orthorhombic BeSiN₂(120) slab | r²SCAN+rVV10 | valence band maximum below the vacuum level: 5.77 eV
Cs₃MnBr₅(100) slab (I4/mcm, tetragonal) | r²SCAN | valence band maximum below the vacuum level: 5.54 eV
In₃AsTe₆(001) slab (P-1, triclinic) | r²SCAN+rVV10 | valence band maximum below the vacuum level: 5.30 eV
Ni₂TiO₄(100) slab (Fd-3m, cubic) | r²SCAN | valence band maximum below the vacuum level: 6.55 eV
Ca₂ZnN₂(110) slab (I4/mmm, tetragonal) | r²SCAN | valence band maximum below the vacuum level: 3.65 eV
tetragonal TlSe(110) slab | r²SCAN+rVV10 | valence band maximum below the vacuum level: 4.50 eV
trigonal K₂GeF₆(0001) slab | r²SCAN | valence band maximum below the vacuum level: 8.32 eV
Ag₃PbF₆(01-18) slab (R-3, rhombohedral) | r²SCAN | valence band maximum below the vacuum level: 6.44 eV
ternary skutterudite Ge₃Ir₂S₃(0001) slab (R-3, rhombohedral) | r²SCAN | valence band maximum below the vacuum level: 5.74 eV
Ti₃O₃N₂(110) slab (Cmcm, orthorhombic) | r²SCAN+rVV10 | valence band maximum below the vacuum level: 6.30 eV
Sb₂Te₂S(100) slab (Pnma, orthorhombic) | r²SCAN+rVV10 | valence band maximum below the vacuum level: 4.82 eV
wurtzite-stannite Cu₂MgSiS₄(010) slab | r²SCAN+U | valence band maximum below the vacuum level: 5.77 eV